{"compound": "Hg₄Cu₃Au", "space_group": "P4/mmm", "method": "DFT (PBEsol)", "electronic DOS in a window of about ±0.2 eV centered on the Fermi energy [states/eV per atom]": 0.274}
{"compound": "ordered AgI₀.₇₅Cl₀.₂₅", "space_group": "Pm3̄m", "method": "DFT (PBEsol)", "average volume per atom [Å^3/atom]": 25.4}